Calculated properties

crystal  space group  case  functional  ionization energy [eV]
orthorhombic ordered Cd0.5Hg0.5S(100) slab  Pna2_1  film thickness 3.6 Å  sX-LDA  6.18
rhombohedral Ga4N3P(11-20) slab  R3m  film thickness 8.3 Å  BEEF-vdW  5.14